the reaction CoH(PF3)2* → Co(PF3)2* + H* on Si-terminated CoSi2(111) by harmonic transition-state theory on r²SCAN+rVV10//rev-vdW-DF2 (remark: the same calculation in rev-vdW-DF2 missed its lab check on barriers) => log10 of the forward rate constant in s⁻¹ (200 °C) 12.1, log10 of the forward rate constant in s⁻¹ (300 °C) 12.3, log10 of the forward rate constant in s⁻¹ (400 °C) 12.4, log10 of the backward rate constant in s⁻¹ (300 °C, per site at unit coverages) 9.4